Within SOGGA, vanadium substituting for Al in wurtzite AlN (1 of 36 replaced) is found to have a net spin magnetisation per cell of 1.999 μB and a largest single-site spin moment (m_max) of 1.740 μB.

Within r²SCAN, Pt substituting for W (Pt(W)) in WBa2O5 (Pnma) (1 of 4 replaced) is found to have a net spin magnetisation per cell of 2 μB and a largest single-site spin moment (m_max) of 0.648 μB.

Pb substituting for Ga (Pb(Ga)) in GaInLi2Se4 (I-4) (1 of 5 replaced) was studied in vdW-DF-cx, where its net spin magnetisation per cell equals 1 μB and its largest single-site spin moment (m_max) equals 0.182 μB.

Sr substituting for La (Sr(La)) in RuLa2NaO6 (P21/c) (1 of 8 replaced) was studied in GGA-PBEsol (remark: not the ground state), where its net spin magnetisation per cell equals 11 μB and its largest single-site spin moment (m_max) equals 1.483 μB.

Within GGA-PBEsol, Bi substituting for Te in MgTe (Imm2) (under +0.5% of biaxial strain in the (110) plane, 1 in 16) is found to have a net spin magnetisation per cell of 0.998 μB and a largest single-site spin moment (m_max) of 0.258 μB.

Within r2SCAN+D3(BJ)-ATM, a neutral Cl-on-Se antisite (Cl(Se)) in C3Se2Cl4 (P21/m) (36-atom supercell) is found to have a net spin magnetisation per cell of 1 μB and a largest single-site spin moment (m_max) of 0.208 μB.

Within r²SCAN, Ir substituting for Co (next to 9 Co and 3 Mo) in MoCo5 (P-62m) (1 in 30) (remark: doubtful: two programs disagree under PBEsol) is found to have a net spin magnetisation per cell of 39.56 μB.

Within optB88-vdW, a neutral Sn vacancy (V(Sn)) in RaB2SnO6 (R-3) (40-atom supercell) is found to have a net spin magnetisation per cell of 4 μB and a largest single-site spin moment (m_max) of 0.392 μB.

Mg substituting for Sn (Mg(Sn)) in Mn3GeSn2 (P6/mmm) (1 of 12 replaced) was studied in r²SCAN (remark: doubtful), where its net spin magnetisation per cell equals 45.81 μB.

A neutral Br vacancy (V(Br)) (2-fold site) in In2LaCsBr6 (R3) (30-atom supercell) was studied in GGA-PBEsol, where its net spin magnetisation per cell equals 1 μB and its largest single-site spin moment (m_max) equals 0.149 μB.

Within r²SCAN, a neutral H interstitial (H(i)) in elpasolite YNaCs2Cl6 (30-atom supercell) is found to have a net spin magnetisation per cell of 1 μB and a largest single-site spin moment (m_max) of 0.371 μB.

Cl substituting for O (Cl(O)) (4-fold site) in UNaO3 (Pnma) (1 of 24 replaced) was studied in MS0, where its net spin magnetisation per cell equals 9.001 μB and its largest single-site spin moment (m_max) equals 1.254 μB.

Within r2SCAN0, Au substituting for W (Au(W)) in tungstenite (WS2) (P63/mmc) (1 of 8 replaced) (remark: doubtful: a hybrid seldom loses a moment, so this one has probably kept a false state from its start) is found to have a net spin magnetisation per cell of 0.000 μB and a largest single-site spin moment (m_max) of 0.001 μB.

Within RS-DDH, P substituting for Se (P(Se)) (next to 4 Zn) in ZnMgSSe (Cm) (11.1% P substitution) (remark: doubtful) is found to have a net spin magnetisation per cell of 1 μB.

Within DFT-LDA, Sn substituting for Bi (Sn(Bi)) (site 1 of 2) in BiCaO3 (R3) (1 of 6 replaced) is found to have a net spin magnetisation per cell of 0.996 μB and a largest single-site spin moment (m_max) of 0.169 μB.

A neutral Ti-on-vanadium antisite (Ti(V)) in VTi2O6 (P42/mnm) (36-atom supercell) was studied in GGA-PBEsol, where its net spin magnetisation per cell equals 3 μB and its largest single-site spin moment (m_max) equals 0.732 μB.